DFT results

oxygen vacancy near the interface of silicon (001) with Si<sub>4</sub>O<sub>5</sub>N<sub>2</sub>, 0.3 Å into the amorphous Si4O5N2 from interface 1, total charge 0, reaction: Si-Si + NH3 → Si-NH2 + H-Si
functional: RPBE
remark: one path at one site in one model; an end point may not be fully relaxed; more than one step, with one saddle converged; not checked against measurements
transition-state energy relative to the isolated neutral site and gas-phase NH<sub>3</sub>: 2.50 eV

oxygen vacancy near the a-SiO<sub>2</sub>/a-InGaZnO<sub>4</sub> interface (model 2), 1.8 Å into the amorphous SiO2 from interface 1, total charge 0, reaction: Si-Si + NH3 → Si-NH2 + H-Si
functional: HISS
remark: one path at one site in one model; may include a change elsewhere in the stack; more than one step, with one saddle converged; not checked against measurements
transition-state energy relative to the isolated neutral site and gas-phase NH<sub>3</sub>: 0.61 eV